First-principles data

borophosphosilicate glass with a 3:2:14 molar ratio of boron to phosphorus to silicon (model composition Si28B6P4O75), one He atom, at the bottleneck in one glass model, encircled by 7 Si, 1 B, 3 P and 11 O atoms, centred 2.42 Å from the closest atom of the undistorted host, tightest contact 2.48 Å from guest He to host O; r²SCAN on r²SCAN+rVV10 geometries (remark: not checked against measurements; the glass is a bond-switching model); barrier to permeation (highest point of the easiest path through the glass, relative to the free gas): 0.16 eV; barrier to diffusion (highest point of the easiest path through the glass, relative to the lowest site): 0.17 eV
a-Al3O3N, one He atom, in the ring of 5 Al, 1 N and 4 O forming one cell's limiting constriction, whose centre lies 1.67 Å from the nearest atom of the undistorted network, shortest contact 2.00 Å for He···O; rev-vdW-DF2 on r²SCAN+rVV10 geometries (remark: not checked against measurements; a learned potential made the glass); barrier to permeation (highest point of the easiest path through the glass, relative to the free gas): 1.78 eV; barrier to diffusion (highest point of the easiest path through the glass, relative to the lowest site): 1.64 eV